{"formula": "Ti2CrCN2", "sg": "Fmm2", "case": "pressure: 8 GPa", "xc": "HSE06", "volume [Å³ per atom]": 9.1}
{"formula": "HfZrSeO5", "sg": "Pm", "case": "uniaxial [010] strain of -1.5%", "xc": "HSE06+D3", "volume [Å³ per atom]": 13.3}
{"formula": "Ni3Co4Al", "sg": "P4/mmm", "xc": "MS0", "volume [Å³ per atom]": 11.0}
{"formula": "Cd8SSe7", "sg": "P3m1", "xc": "SevenNet-0 (machine-learned potential)", "volume [Å³ per atom]": 29.5}
{"formula": "CdZnS2", "sg": "P3m1", "xc": "Stillinger-Weber (force field)", "volume [Å³ per atom]": 22.1}
{"formula": "Ni4Cu3In3", "sg": "P2/m", "xc": "MACE-MPA-0 (machine-learned potential)", "volume [Å³ per atom]": 15.7}
{"formula": "Hf3NbCN2", "sg": "Imm2", "case": "uniaxial [001] strain of -1%", "xc": "r2SCAN", "volume [Å³ per atom]": 13.1}
{"formula": "TiNi5", "sg": "P63/mmc", "xc": "PBEsol", "volume [Å³ per atom]": 11.3}
{"formula": "Pb2Mg2SSe3", "sg": "P4mm", "case": "biaxial ε∥ = +3%, (110) plane", "xc": "SG4", "volume [Å³ per atom]": 25.2}
{"formula": "Zr3SiP", "sg": "Cmcm", "xc": "HSE06", "volume [Å³ per atom]": 19.6}
{"formula": "AuSi4Sb2", "sg": "C2/m", "case": "biaxial ε∥ = +2%, (001) plane", "xc": "HSE06", "volume [Å³ per atom]": 22.1}
{"formula": "Na2LiVH6", "sg": "Fm-3m", "xc": "r2SCAN", "volume [Å³ per atom]": 10.3}